## PdPb [Pm-3m]
r2SCAN meta-GGA results
computed E_gap: 0.00 eV

## Nb₄Ru [I4/m]
GGA-PBE results
volume per atom: 17.2 Å³ per atom